At the harmonic transition-state theory on r2SCAN+rVV10//rev-vdW-DF2 level, the reaction SiI3CH3* → SiI2CH3* + I* on Si/Ti-terminated C54-TiSi2(131) (axes a < b < c) (remark: the same calculation in rev-vdW-DF2 missed its lab check on barriers; an adsorbate has partly split; it probably has a faster way to split; further bonds break past the saddle) shows a log10 k_fwd (s⁻¹) at 200 °C of 12.2, a log10 k_fwd (s⁻¹) at 300 °C of 12.2 and a log10 k_fwd (s⁻¹) at 400 °C of 12.2.
According to PBEsol ΔSCF on r2SCAN+rVV10 geometries, a C atom (bonded to 3 H and Hf) of intact adsorbed Hf(MeCp)2Me(OMe) on O-precovered Ru(0001) (0.25 ML, hcp sites, 2×2) (coverage 0.57 × 10¹⁴ cm⁻²) (remark: its lab check passed, but had no case like this; at best metastable, as a reacted form is lower) has a BE(C 1s) relative to the Fermi edge with single-line experimental calibration of 282.67 eV.
According to HSE06 on r2SCAN geometries, an O atom (bonded to 3 Ga; 3.92 Å from the defect) at an O vacancy holding one H (charge +1; as H on metal; the missing O was bonded to 3 Ga; nearest metals Ga at 1.8 Å, Ga at 2.2 Å, Ga at 2.3 Å, Ga at 3.1 Å and Ga at 3.6 Å) in Ga2O3 in the amorphous phase (remark: such values missed their lab check; a learned potential made the glass) has a ¹⁷O QCC (C_Q) of 5.71 MHz.
According to rev-vdW-DF2, CH3C(CH)OH adsorbed on Al/Cu-terminated η2-CuAl (001) (b < c < a axis convention) (remark: some starts fell apart, so it may be short-lived) has a smallest bond length between C of the adsorbate and Al of the surface of 1.99 Å, a smallest bond length between O of the adsorbate and Al of the surface of 2.00 Å, an internal C-H bond length of the adsorbate of 1.10 Å, a d_max(C-C) within the adsorbate of 1.49 Å, an internal C-O bond length of the adsorbate of 1.45 Å and an internal O-H bond length of the adsorbate of 1.00 Å.
At the DD-r2SCAN level, the N_O defect in o-hafnium dioxide in Pca21 (O site type: 3 × Hf at mean 2.10 Å, spin polarization 1 μB at q = +2 and 0 μB at q = +1, metastable minimum used for q = +2) (remark: such values missed their lab check) shows a vertical optical emission energy, conduction band to defect, charge +2 before capture of 3.44 eV, an optical ionization energy (vertical) for electron detrapping from charge +1 of 6.34 eV, a vertical emission energy for recombination of a valence band hole with the defect in charge state +1 of 0.54 eV and a vertical photoionization energy for hole emission from charge state +2 of 3.43 eV.
According to r2SCAN ΔSCF, the F_O-Ga_Ge associate in rutile germanium oxide in P42/mnm (charge 0, atom: F with 2 Ge at 1.98 to 2.03 Å, 1 Ga at 2.07 Å and 1 O at 2.46 Å, part of the defect) (remark: such values missed their lab check, which had only other elements) has a F 1s binding energy minus that of fluorine substituting for oxygen in charge state +1 of -0.53 eV, an initial-state component of the F 1s XPS chemical shift, referenced to fluorine substituting for oxygen in the +1 charge state of -0.63 eV and a core-hole screening contribution to the F 1s binding-energy shift with respect to substitutional F_O with charge +1 of 0.10 eV.
At the DFT (r2SCAN) level, P on Ti's site in rhombohedral BaTiO3 in R3m shows a dNN(P–O) at q = +1 of 1.54 Å and a P dopant offset from the lattice site at q = +1 of 0.52 Å.
According to r2SCAN+rVV10 with HSE06 band edges, Sr on Bi's site in rhombohedral Bi2Se3 in R-3m (in the growth that favours it most, with chemical potentials relative to the elements of -4.82 eV for Sr and -1.09 eV for Bi) (remark: not checked against measurements) has an E_f(q = -1, EF = E_VBM) of 0.92 eV and a formation energy with the Fermi level at midgap of 0.52 eV.
At the r2SCAN+rVV10 level, cluster of 4 Mn atoms on Al(111) (lowest-lying isomer found, unreacted with the support) (remark: this method missed its lab check; rests on an intact structure that is metastable against reacting with the surface) shows an E_frag (2 + 2 atoms, fragments adsorbed) of 1.06 eV.
According to RPBE on r2SCAN geometries, Cd in solid solution in tungsten semicarbide (W2C) in P-31m (rich limits from the elemental reference phases or the onset of spontaneous vacancy formation, neglecting secondary compound phases) (remark: not checked against measurements) has an activation energy for interstitial diffusion at equilibrium under W-rich conditions, referenced to the most stable site of 5.83 eV and an activation energy for interstitial diffusion at equilibrium under C-rich conditions, referenced to the most stable site of 5.88 eV.
According to RPBE//rev-vdW-DF2, Ir(cyclo[CCH2CH2CHCHCH2CH2CH])(EtCp)* ⟶ Ir(EtCp)* + cyclo[CCH2CH2CHCHCH2CH2CH]* over iridium(100) (remark: this method puts whole depositions too far uphill; an adsorbate's ring lies on the surface, and has nearly left its metal) has a reaction energy with each species adsorbed separately of -1.06 eV.
According to B3LYP-D4/C-PCM, the first intermediate in the aqueous cleavage of the Si-O bond of Si(OSiH3)(OH)2-OSiH3 (a cluster model of SiO2) by water (2 further explicit waters, in pure water, associative path; at this point: adduct) has a Si–O distance to the leaving group of 1.653 Å.
According to r2SCAN+rVV10, the reaction SiH2I2(g) → SiH2I* + I* (dissociative adsorption; SiH2I goes to the Si rest atom and I to the Si adatom) at an adatom and the nearest rest atom (bare Si and bare Si) on adatom-reconstructed clean Si(111)-2×2 (1.54 nm² surface cell) (remark: this method missed its lab check on barriers) has an activation barrier from the adsorbed state of 0.26 eV, a TS energy vs. separated reactants of -0.35 eV, a reverse barrier height Eb,rev of 2.10 eV and a maximum uphill energy along the reaction pathway, from any state to any later one of 0.26 eV.
According to DFT (r2SCAN), the Mg_Si-F_i associate in 4H-silicon carbide in P63mc (4H polytype, charge -1, C1 but nearly Cs symmetry, atom: the defect's F, with 1 C and 1 Mg as neighbours) (remark: the structure changed as it relaxed; further local modes may be missing) has a largest wavenumber from the one-atom partial Hessian (rest of the lattice frozen) of 824 1/cm, a middle principal Einstein frequency of the atom with the rest of the lattice held fixed of 236 1/cm and a single-atom vibrational frequency in the softest direction with all other atoms frozen of 123 1/cm.
According to DFT (r2SCAN), the Ag-decorated Mo(110)–bcc Ta(110) coincidence interface (solute replacing Mo at its most open site, area per solute 0.63 nm², 9:8 surface unit-cell matching, misorientation 19.5°, Ta ε = 1.1% / 1.1%) (remark: not checked against measurements; an idealized interface, with no sites tried inside the Ta; an atom of the conductor has entered the other material) has an impurity segregation energy with respect to the substitutional position in bulk Mo (negative = attractive) of -0.60 eV.
At the DD-PBE0 on HSE06 geometries level, the N_O-N_O associate in HZO (HfZrO4) in Pc (polar orthorhombic phase, Hf and Zr in alternate (001) planes, charge -1, spin 1/2, on the O site with 2 Hf and 1 Zr at a mean 2.11 Å and the O site with 2 Hf and 2 Zr at a mean 2.19 Å, about C1 symmetry, nucleus: Zr with 5 O at 2.06 to 2.29 Å and 2 N at 2.09 to 2.21 Å, 2.21 Å from the atom with the most spin) (remark: this charge is never the stable one; the sign means little, as η is near 1) shows a ⁹¹Zr nuclear quadrupole coupling constant (NQCC) of 23.3 MHz.